Calculated properties

DFT (PBE) gives rhombohedral CoNi₂Cu₂ (space group R3m, No. 160) (under biaxial strain of -1.5% in the (0001) plane, other dimensions fixed) a density of states within about 0.2 eV of the Fermi level of 0.909 states/eV per atom, a spin polarisation near the Fermi level of -52.47 % and a largest spin moment on one atom of 1.571 μB.
WC predicts that hexagonal CoCu (space group P6₃/mmc, No. 194) has a density of states within about 0.2 eV of the Fermi level of 0.946 states/eV per atom, a mean Fermi velocity of 3.317 10⁵ m/s, a spin polarisation near the Fermi level of -63.47 % and a largest spin moment on one atom of 1.605 μB.
Measurements on unstrained Ni2MnGa (L2_1, Fm-3m) find an ordered moment of 3.86 μB (for Mn). DFT (PBEsol) predicts that tetragonal Ni₂MnGa (space group I4/mmm, No. 139) (uniaxially strained by -3% along [100]) has a density of states within about 0.2 eV of the Fermi level of 0.408 states/eV per atom, a mean Fermi velocity of 4.439 10⁵ m/s, a spin polarisation near the Fermi level of 16.92 %, a largest spin moment on one atom of 3.098 μB, an energy relative to the unstrained cell of 4.028 meV/atom and a uniaxial stress, positive in tension of -3.613 GPa.
DFT (PBEsol) predicts that tetragonal Co₃Pt₂Ni₃ (space group P4̄m2, No. 115) (under biaxial strain of +2% in the (001) plane, other dimensions fixed) has a density of states within about 0.2 eV of the Fermi level of 1.273 states/eV per atom, a spin polarisation near the Fermi level of -68.33 %, a largest spin moment on one atom of 1.834 μB and a mean in-plane stress, positive in tension of 9.332 GPa.
r2SCAN+rVV10 gives tetragonal Sr₂IrO₄ (space group I4/mmm, No. 139) a density of states within about 0.2 eV of the Fermi level of 0.500 states/eV per atom.
r2SCAN meta-GGA predicts that fluorite-type LaH2 (space group Fm-3m) has a density of states within about 0.2 eV of the Fermi level of 0.302 states/eV per atom, a mean Fermi velocity of 5.365 10⁵ m/s, a shear modulus (Hill average) of 37.11 GPa, a Young's modulus (Hill average) of 93.41 GPa, an elastic constant C11 of 94.54 GPa and an elastic constant C12 of 49.54 GPa.
DFT (PBE) predicts that rhombohedral SrAg₄PSb (space group R3m, No. 160) has a density of states within about 0.2 eV of the Fermi level of 0.155 states/eV per atom.
DFT (PBEsol) predicts that monoclinic NiSbTe₄ (space group P2/m, No. 10) has a density of states within about 0.2 eV of the Fermi level of 0.597 states/eV per atom.
r2SCAN+rVV10 gives MoVSSe3 (space group P3m1) (+2% biaxial strain in the (0001) plane, other dimensions held) a density of states within about 0.2 eV of the Fermi level of 0.139 states/eV per atom, a spin polarisation near the Fermi level of 21.12 % and a largest spin moment on one atom of 1.139 μB.
PW91 predicts that GaAlBi2 (space group P3m1) (-3% uniaxial strain along [0001]) has a density of states within about 0.2 eV of the Fermi level of 0.046 states/eV per atom.
PBE+D3(BJ) predicts that HfSnTe3S (space group Pm) (remark: doubtful) has a density of states within about 0.2 eV of the Fermi level of 0.267 states/eV per atom.
DFT (PBEsol) predicts that tetragonal PbSi₂Ge₃ (space group I4̄m2, No. 119) (remark: doubtful) has a density of states within about 0.2 eV of the Fermi level of 0.089 states/eV per atom.
DFT (PBE) gives trigonal RuZr₂N₃ (space group P3̄m1, No. 164) (using the TiZr₂N₃ cell parameters) a density of states within about 0.2 eV of the Fermi level of 0.364 states/eV per atom.
r2SCAN meta-GGA predicts that hexagonal FeNbSe₄ (space group P6̄m2, No. 187) has a density of states within about 0.2 eV of the Fermi level of 0.595 states/eV per atom, a spin polarisation near the Fermi level of 13.34 % and a largest spin moment on one atom of 2.475 μB.
DFT (PBEsol) predicts that monoclinic Fe₇Co (space group P2/m, No. 10) (uniaxially strained by -2% along [010]) has a density of states within about 0.2 eV of the Fermi level of 0.903 states/eV per atom, a spin polarisation near the Fermi level of 24.27 %, a largest spin moment on one atom of 2.353 μB, an energy relative to the unstrained cell of 3.380 meV/atom and a uniaxial stress, positive in tension of -4.922 GPa.
DFT (PBEsol) predicts that trigonal InB₃N₂P₂ (space group P3m1, No. 156) has a density of states within about 0.2 eV of the Fermi level of 0.098 states/eV per atom.
PW91 gives cubic Ta₃SiGe₄ (space group P4̄3m, No. 215) a density of states within about 0.2 eV of the Fermi level of 0.669 states/eV per atom.
r2SCAN meta-GGA predicts that tetragonal IrCuAl₂ (space group P4/mmm, No. 123) (biaxially strained by -1% in the (100) plane) has a density of states within about 0.2 eV of the Fermi level of 0.272 states/eV per atom.
LDA (VWN) predicts that monoclinic SnReSe₄ (space group P2/m, No. 10) (under 1.5 GPa) has a density of states within about 0.2 eV of the Fermi level of 0.631 states/eV per atom and a largest spin moment on one atom of 0.000 μB.
SCAN gives tetragonal SiSeH₂ (space group P4/mmm, No. 123) a density of states within about 0.2 eV of the Fermi level of 0.289 states/eV per atom and a mean Fermi velocity of 6.740 10⁵ m/s.
DFT (PBEsol) gives Hf2Nb3SiCN3 (space group Imm2) a density of states within about 0.2 eV of the Fermi level of 0.471 states/eV per atom.
DFT (PBE) predicts that monoclinic CuIn₂Sn₂ (space group C2/c, No. 15) (uniaxially strained by -1.5% along [010]) (remark: doubtful: the k-mesh, or the interpolation on it, may be too coarse) has a density of states within about 0.2 eV of the Fermi level of 0.361 states/eV per atom.
DFT (PBE) gives orthorhombic Sr₂PtO₂S₂ (space group Imm2, No. 44) (uniaxially strained by -1% along [001]) (remark: doubtful) a density of states within about 0.2 eV of the Fermi level of 0.144 states/eV per atom.
SCAN predicts that cubic Ag₃CdNiSe₄ (space group P4̄3m, No. 215) has a density of states within about 0.2 eV of the Fermi level of 0.548 states/eV per atom, a spin polarisation near the Fermi level of 27.03 % and a largest spin moment on one atom of 0.981 μB.
DFT (PBEsol) gives tetragonal RuIr (space group P4/mmm, No. 123) ([001], [110] shear strain component = +0.75%) a density of states within about 0.2 eV of the Fermi level of 0.884 states/eV per atom, a mean Fermi velocity of 6.941 10⁵ m/s, an energy relative to the unstrained cell of 0.742 meV/atom and a shear stress of 2.284 GPa.
DFT-LDA gives rhombohedral Li₂NbOsS₆ (space group R3, No. 146) a density of states within about 0.2 eV of the Fermi level of 0.649 states/eV per atom.
DFT (PBEsol) predicts that trigonal CrPtTe₄ (space group P3̄m1, No. 164) has a density of states within about 0.2 eV of the Fermi level of 0.304 states/eV per atom, a spin polarisation near the Fermi level of 18.56 % and a largest spin moment on one atom of 2.901 μB.
DFT (PBE) predicts that rhombohedral ordered HfGe₀.₇₅Sn₀.₂₅ (space group R3m, No. 160) has a density of states within about 0.2 eV of the Fermi level of 0.420 states/eV per atom.
DFT (PBEsol) predicts that tetragonal HfTi₂N₂O (space group I4mm, No. 107) has a density of states within about 0.2 eV of the Fermi level of 0.463 states/eV per atom.
r2SCAN meta-GGA gives orthorhombic NbWO₄ (space group Cmmm, No. 65) (remark: doubtful: the average over energy may be far from the value at the Fermi level itself, and can even change the other way) a density of states within about 0.2 eV of the Fermi level of 0.488 states/eV per atom.
DFT (PBE) predicts that orthorhombic AlCoPtNi (space group Pmmm, No. 47) (uniaxially strained by -1% along [001]) has a density of states within about 0.2 eV of the Fermi level of 1.006 states/eV per atom, a mean Fermi velocity of 2.362 10⁵ m/s, a spin polarisation near the Fermi level of -63.63 % and a largest spin moment on one atom of 1.307 μB.
DFT (PBE) predicts that orthorhombic CaZn₂Si₂ (space group Imm2, No. 44) has a density of states within about 0.2 eV of the Fermi level of 0.247 states/eV per atom.